Calculated properties

crystal	symmetry	system	theory	remark	result
wet-etch step in which HCl in water breaks the In-O bond of the In2O3 cluster model InF2(H2O)-OIn(OH)2(H2O)	-	3 further explicit waters, etchant at 1 mol/L, its parts already together, a path on which the metal first binds the new group	ωB97M-V/SMD//B3LYP-D4	this method missed its lab check; the metal has fewer neighbors than in many solids, so may react far more easily than its film; the metal may hold too few waters; ωB97M-V's barriers on metals are below measured ones; forms with a further bridge, which can be much lower, were left out	maximum Gibbs energy rise from the reactants or any minimum to a later transition state at 25 °C 39.0 kJ/mol; log10 of the reaction rate per bond in 1/s from the Eyring equation at 25 °C with the preassociated etchant complex at 1 M 6.0
CH3NCH2 adsorbed on Al-terminated θ-CuAl2(001) precovered with 13.7 O per nm²	-	1.46 nm² cell	rev-vdW-DF2	the surface itself rearranges; the layer has a lower arrangement that the search missed; may include a further rebuilding of the surface	q_Bader(ads) -1.56 e; adsorption-induced work function change -0.40 eV; highest harmonic wavenumber of the adsorbate 3004 cm-1
silicon-rich amorphous SiN:H containing 13 at.% hydrogen (modeled as Si52N56H16)	-	reaction Si-H + HBr → Si-Br + H2 of one molecule with one Si-H bond, at one 1.48 Å bond picked for a low transition state, with the attacked Si bonded to 1 H and 3 N, and the leaving H to 1 Si	rev-vdW-DF2 on r2SCAN+rVV10 geometries	the same calculation in r2SCAN+rVV10 missed its lab check on reaction energies; the glass is a bond-switching model	net reaction energy (zero at infinitely separated molecule and glass, byproduct evolved as free gas, exothermic negative) -0.64 eV
a Si dangling bond (backed by two Si and one O) near the interface of Al-doped HfO2/SiO2 on Si(001)	-	0.4 Å into the Si from interface 4, the lower (001) face of Si against SiO2, total charge 0, reaction: Si• + H2 → Si-H + H	r²SCAN	one path at one site in one model; the released atom ends up bonded, not free; an end point may not be fully relaxed; more than one step, with one saddle converged; the path dips below its start; the reactants have a lower arrangement; only H's modes are counted; the same calculation in HSE06 missed its lab check	zero-point energy correction to the forward activation energy, with hydrogen -0.142 eV; zero-point vibrational energy (ZPVE) correction to the forward barrier height, deuterium case -0.100 eV; ΔZPE of the reverse barrier with hydrogen -0.197 eV; zero-point correction to the reverse barrier with deuterium -0.139 eV; ZPE correction to ΔE_rxn with ordinary hydrogen (protium) 0.055 eV; difference in zero-point energy between products and reactants, with deuterium 0.039 eV
amorphous In-Zn oxide (In:Zn = 1:5)	-	Zn atom (neighbours O at 1.95, 1.98 and 2.05 Å; H at 1.57 Å; nearest metal Zn at 2.63 Å; 1.57 Å from the defect) at an O vacancy with one H 2.2 Å away (charge -1; as H on metal; the missing O was bonded to 4 Zn; the metals nearest to the vacant site are Zn at 1.6 Å, Zn at 1.6 Å, Zn at 1.9 Å, Zn at 2.3 Å and Zn at 3.4 Å)	r²SCAN	not checked against measurements; a learned potential made the glass; it may ionize in a larger cell; metals trap two of the electrons, and in HSE06 such forms are almost never as stable as charge +1; without the cell's charged background, about 0.2 eV higher per unit of positive charge; with the core hole its sign may differ	initial-state ΔBE(Zn 1s) vs. the Zn mean in the defect-free film 0.51 eV; ΔE_B(Zn 1s, initial state) with respect to the same site in the defect-free cell 0.17 eV
monoclinic Ga2O3	-	point defect Co_{Ga}, on the Ga site with 6 O neighbours at a mean 2.00 Å, net spin 1 μB at charge +1 and 0 μB at charge 0	DD-r2SCAN	the spin is unsure; a lower electronic state was found; the host also self-traps holes; such values missed their lab check	0 K emission peak width (FWHM) for capture of a VBM hole by the 0 charge state 0.49 eV
a-SiO2 terminated by OSi(CH3)3 (2.1 nm⁻²) and OH (2.1 nm⁻²)	-	C atom (in C7H6O; bonded to 3 C) of reacted benzaldehyde (turned into C8H9O (with CH3 from the slab, on Si)), coverage 0.69 per nm²	PBEsol ΔSCF on r2SCAN+rVV10 geometries	not checked against measurements; one small patch, and a learned potential made the glass; the surface is metastable, as it has a lower form; other products may be lower	core-level C 1s binding-energy shift (relative to C bonded to 3 C in gaseous benzaldehyde) -1.42 eV
hydroxylated anatase TiO2(001) at a terminal OH coverage of 4.7 nm⁻²	-	surface O atom (bonded to 2 Ti, and to Hf of the adsorbate; 0.9 Å below the adsorbate-free surface's top heavy atom) beside intact adsorbed HfI4, coverage 0.78 per nm²	r2SCAN on r2SCAN+rVV10 geometries	the real surface's full reconstruction is left out	Bader effective charge of oxygen in the ground state -1.22 e; Bader atomic charge q(O) in the core-hole final state, hole charge counted -0.78 e
wurtzite Zn0.67Mg0.33O(0001) sandwiched between short-circuited Hf(0001) electrodes	-	8 cation planes thick, ordered alloy with zigzag chains of the rarer cation, hcp Hf strained to fit the film, single domain	PBEsol with a finer k-mesh on r2SCAN+rVV10 geometries	the same calculation in HSE06 missed its lab check; an interface reacted; a band edge is near the Fermi level in r2SCAN+rVV10, so carriers may spill into the film	n-type Schottky barrier with polarisation pointing away from the interface -0.53 eV; conduction-band offset from the electrode Fermi level (P toward the interface) -0.45 eV; p-type Schottky barrier with polarisation pointing away from the interface 2.14 eV; hole injection barrier at the electrode to which the polarization points 2.07 eV
otherwise bare InN(10-10)	-	reaction Cl* + H* → HCl(g) (recombinative desorption) at two top atoms that face each other across a trough (In-Cl and N-H), 1.61 nm² cell	HSE06-D3(BJ)//r2SCAN+rVV10	r2SCAN+rVV10 missed its lab check on barriers; no saddle was found	forward activation energy 3.22 eV
InP	-	(N_{P} + Be_{In}) complex, in its lowest form at each charge	HSE	the pair may not be bound	E(2+/1-) - E_VBM 0.15 eV; pressure coefficient of the (+2/-1) charge transition level with respect to the valence band edge -140 meV/GPa; d[E_C − ε(+2/-1)]/dP 229 meV/GPa
a single Ag adatom on Ir(111) under 1.5% of biaxial tension	-	-	r2SCAN+rVV10	-	minimum adatom–Ir distance in the ground-state adsorption geometry 2.72 Å; adsorption height at the most stable site, measured from the clean surface's topmost atom 2.18 Å; net Bader charge at the lowest-energy adsorption site 0.24 e; magnitude of the adatom's Hirshfeld magnetic moment (spin only) at the lowest-energy site 0.00 μB; ΔE_hcp-fcc 0.040 eV
single interstitial Nb atom in a-TaC	-	relaxed from the largest voids, mean over sites	RPBE on r2SCAN geometries	the same calculation in r2SCAN missed its lab check; a learned potential made the glass; an estimate, as the glass settled further at some sites; the glass settled further at some sites; other atoms move most in some hops; single hops understate the barrier to diffusion	solution energy at the easiest hop's saddle against bulk Nb 0.83 eV
monoclinic O2Zr	-	point defect Ni_{Zr}, charge -1, spin 1/2, about C1 symmetry, nucleus: O with 1 Ni at 2.00 Å and 3 Zr at 2.18 to 2.30 Å, 2.0 Å from the atom with the most spin	HSE	-	isotropic part of the ¹⁷O hyperfine tensor -2.77 MHz; anisotropic part b of the ¹⁷O hyperfine interaction (A∥ = a_iso + 2b) 5.94 MHz; electric quadrupole interaction constant eQV_zz/h of O-17 -3.96 MHz; η 0.15; spin density integrated over the atom's Voronoi cell -0.040 electrons; p-projected spin magnetization within the atom's PAW sphere -0.035 electrons
ferroelectric LiNbO3	-	point defect Ce_{Li}	DD-RSH-CAM	less sure for a partly filled d or f shell; not checked against measurements	E_CBM - E(2+/1+) 1.08 eV
RP-structured Sr4Sn3O10	-	stress-free, space group P21/c, the ideal Ruddlesden-Popper cell's axes a ≤ b	PBEsol on r2SCAN+rVV10 geometries	this method missed its lab check; the Ruddlesden-Popper cell can't hold tilts that may lower it	aa component of the electronic dielectric tensor 4.23; ε_∞ along b 4.23; c-axis electronic dielectric constant 4.21
Si	-	vanadium in an interstitial position paired with gold on a lattice site, net spin 1 μB at charge +1 and 2 μB at charge 0	HSE	may be a broken-symmetry spin state; such values missed their lab check	Franck–Condon shift d_FC in charge state +1, from the geometry of charge state 0 0.09 eV; S (q = +1, from the q = 0 geometry) 5.0; accepting-mode phonon energy ħΩ for charge state +1, along the +1/0 configuration coordinate 18 meV; Franck–Condon shift d_FC in charge state 0, from the geometry of charge state +1 0.06 eV; S (q = 0, from the q = +1 geometry) 3.7; accepting-mode phonon energy ħΩ for charge state 0, along the +1/0 configuration coordinate 18 meV
GaN	-	(Si_{Ga} + Ca_{Ga}) complex, charge 0, C1 symmetry, local vibrational mode: the 4th highest of 9, mostly of atoms other than the defect's Si	r²SCAN	may lie within the host's longitudinal optical band	harmonic vibrational frequency shift on substituting ³⁰Si for the defect's ²⁸Si -1.9 cm-1
*CHCHCHCHCHCH + *O → *CHCHCHCCHCH + *OH on Rh(100)	-	-	rev-vdW-DF2	-	length of the breaking C-H bond in the transition state 1.38 Å; transition-state H–O distance for the bond being formed 1.24 Å; TS imaginary mode frequency with a frozen slab (absolute value) 1435 cm-1; q_ads(TS), net Bader charge -1.14 e; ZPE difference between transition state and initial state -0.16 eV
the reaction Zr(Cp)* + H* → Zr* + CpH* on Al-terminated D023-ZrAl3(110)	-	-	RPBE//rev-vdW-DF2	this method puts whole depositions too far uphill	energy change of the surface reaction, each species adsorbed on its own 2.21 eV
a regular Ge-O bond near the interface of GeO2 on Ge(001)	-	1.4 Å into the amorphous GeO2 from interface 1, total charge 0, reaction: among the atoms of Ge-O + H2O, a step that breaks Ge-O and O-H and forms Ge-O and O-H	r2SCAN+rVV10	one path at one site in one model; a more direct path may be much lower; more than one step, with one saddle converged; not checked against measurements	ΔE‡ (forward) 0.67 eV; reverse reaction barrier 0.42 eV
h-BN	P6_3/mmc, #194	(Vac_{B} + C_{N}) complex, at the measured lattice, charge -1, spin 1/2, about C1 symmetry, nucleus: C with 2 B at 1.56 to 1.69 Å and 1 N at 1.59 Å, part of the defect and with the most spin	r2SCAN on HSE06 geometries	a lower, rearranged state exists; in a test radical the isotropic part was over 25% off the all-electron value	¹³C isotropic hyperfine parameter a_iso 129 MHz; ¹³C anisotropic hyperfine parameter b (A∥ = a + 2b) 59.8 MHz
CHCNH2* → CHCNH* + H* step on the (001) face of Al/Cu-terminated η2-CuAl, indexed with b < c < a	-	-	harmonic transition-state theory on r2SCAN+rVV10//rev-vdW-DF2	the same calculation in rev-vdW-DF2 missed its lab check on barriers	200 °C forward rate constant, log10(k/s⁻¹) -0.1; 300 °C forward rate constant, log10(k/s⁻¹) 2.2; 400 °C forward rate constant, log10(k/s⁻¹) 3.8; log10 k_b (s⁻¹ per site, unit coverages) at 300 °C 0.8; log10 of the reactive sticking coefficient at 300 °C 0.0
NH2NH adsorbed on Mo(321) precovered with 3.0 (CH3)3CN per nm²	-	1.67 nm² cell	optB88-vdW//rev-vdW-DF2	the same calculation in rev-vdW-DF2 missed its lab check on clean surfaces; the layer rearranges into a lower form than its reference; the search may have missed a lower arrangement of the layer; the clean surface's cell may differ in width	change in adsorbate binding energy from the clean surface (positive = weakened, negative = strengthened) 0.32 eV
unsupported (110) slab of rutile SnO2 (space group P42/mnm) containing 4 cation layers	-	2×1 cell, with 4 HF taken up on each face per 43 Å² cell	r2SCAN+rVV10	not checked against measurements; some molecules are loosely bound and turn easily; sensitive to the arrangement of H; the k-mesh can miss a band edge	average ionization potential of the two surfaces 8.99 eV; χ (mean of both faces) 6.72 eV; calculated bandgap energy (counting any surface states) 2.26 eV
initially bare β-Si3N4(10-10), after adsorbing 3.0 H per nm²	-	1.32 nm² cell	r2SCAN+rVV10	a rebuilt layer, which a real surface needn't reach	pre-modification mean Bader charge of surface Si that becomes bonded to 1 added H 3.11 e; average Bader charge on surface Si atoms with 1 added H, after surface modification 3.13 e; average initial length of the Si–N back bonds left unbroken by the modification, for surface Si atoms that bond to 1 added H 1.688 Å; mean d(Si–N) of intact back bonds, post-modification, surface Si with 1 added H 1.730 Å
α-AlF3(01-12) at its sixfold-coordinated site	-	reaction Al(NH2)3* → Al vacancy + Al(NH2)3(g) at a top Al atom (originally bonded to 6 F), 1.92 nm² cell	r2SCAN+rVV10	not checked against measurements	energy cost of releasing the etch product from the surface into the gas phase 6.90 eV
bare Nb(110)	-	ordered monolayer of the carboxylic acid C5H10O2 (R-COOH → RCOO* + ½ H2, R = butyl), 3.72 molecules per nm², 2 per cell	rev-vdW-DF2	not checked against measurements; a carboxylate has bent over, and binds through its carbon too	monolayer formation energy per molecule from the uncoated substrate and the vapor (negative values favorable) -3.49 eV; areal reaction energy ΔE/A (uncoated surface and gas as reference, ΔE < 0 favorable) -13.0 eV/nm²
Ti(CH3)Cl3 + SiHCl3 → Ti(SiCl3)(CH3)Cl2 + HCl (silylation, gas phase)	-	-	ωB97X-D3(BJ)	-	interatomic distance R(Ti-Si) of the newly created bond in the first product 2.51 Å; Mayer bond order of the new Ti-Si bond in the first product 0.90; Hirshfeld atomic charge of titanium in product 1 0.40 e; new H–Cl bond length in the second product 1.28 Å; Mayer bond order (MBO) of the newly formed H–Cl bond in the second product 0.99
gaseous AsH2(SMe)	-	name: (methanethiolato)arsine	binary-encounter-Bethe (BEB) theory on G0W0 levels//ωB97X-D3(BJ)	not checked against measurements	total EI cross section (10 eV) 0.168 Å²; total EI cross section (12 eV) 1.06 Å²; total EI cross section (15 eV) 2.77 Å²; total EI cross section (20 eV) 5.78 Å²; total EI cross section (30 eV) 9.64 Å²; total EI cross section (50 eV) 12.1 Å²
amorphous HfO2 bearing F, in a rearranged configuration	-	recoil ejection of O from the surface, kick along the outward normal to the O atom, which has 2 O-Hf bonds to the surface and lies 2.49 Å below the highest atom, 1.19 nm² cell at 0 K	HSE06 on r2SCAN geometries	not checked against measurements; a learned potential made the glass	unrelaxed binding energy of O (cost of removal as a neutral atom, all atoms fixed) 9.84 eV
V_O–N complex near the a-HfO2/a-In2O3 interface	-	0.0 Å into the amorphous HfO2 from interface 1	HSE	one site in one model; shallow levels aren't counted; the defect moves or rebonds away from this site; includes a wider rearrangement of the stack; a more oxidized form may be more stable; its depth differs with its charge	stable charge state q at E_F = E_V (amorphous In2O3) 5 e